Computed values

- AlAgTe₂ (R-3m), on the lattice of AuAlTe2: PET-MAD-S 1.6 (machine-learned potential) frequency of the lowest Γ-point optical mode (negative values denote imaginary frequencies) 66.73 1/cm
- Ge₃C₂Si (P6₃/mmc): DFT (PBEsol) frequency of the lowest Γ-point optical mode (negative values denote imaginary frequencies) -50.00 1/cm
- GaInS₂, sheet, on the lattice of InGaSe2: PET-MAD-S 1.6+D3(BJ) (machine-learned potential) frequency of the lowest Γ-point optical mode (negative values denote imaginary frequencies) 51.76 1/cm
- W₃Ge₂Si₄ (Fmm2): MACE-MPA-0 (machine-learned potential) frequency of the lowest Γ-point optical mode (negative values denote imaginary frequencies) 111.6 1/cm
- Al₄TiLa (P6/mmm), +1.5% uniaxial strain along [11-20]: DFT (PBEsol) frequency of the lowest Γ-point optical mode (negative values denote imaginary frequencies) 120.8 1/cm
- SnO, sheet, -1% biaxial strain in its plane: DFT (LDA) frequency of the lowest Γ-point optical mode (negative values denote imaginary frequencies) 94.19 1/cm
- Ag₃PS₄ (I-42m): BLYP+D3(BJ) frequency of the lowest Γ-point optical mode (negative values denote imaginary frequencies) -35.17 1/cm
- Sn₂Cu₃Ag₃ (Pm): MACE-MPA-0 (machine-learned potential) frequency of the lowest Γ-point optical mode (negative values denote imaginary frequencies) 45.50 1/cm
- W₂NbZrN₄ (Pmm2): PET-OMat-S (machine-learned potential) frequency of the lowest Γ-point optical mode (negative values denote imaginary frequencies) 153.8 1/cm
- Al₄Ba (I4/mmm): optB88-vdW frequency of the lowest Γ-point optical mode (negative values denote imaginary frequencies) 65.68 1/cm
- alpha-quartz SiO2 (P3221), +3% uniaxial strain along [1-100], other dimensions held: non-SCC DFTB (tight binding) frequency of the lowest Γ-point optical mode (negative values denote imaginary frequencies) 98.60 1/cm
- high-temperature LaBO₃: MACE-MPA-0 (machine-learned potential) frequency of the lowest Γ-point optical mode (negative values denote imaginary frequencies) -34.02 1/cm